First-principles data

r2SCAN meta-GGA gives tetragonal Ag$_{2}$CdGeS$_{4}$ (space group P-42m) a theoretical band gap of 0.7 eV. As measured, Ag2CdGeS4 (orthorhombic) has a band gap of 2.32 eV. r²SCAN+D4 predicts that trigonal Ga$_{2}$Ge$_{2}$SeS (space group P3m1) has a volume of 23 Å³ per atom.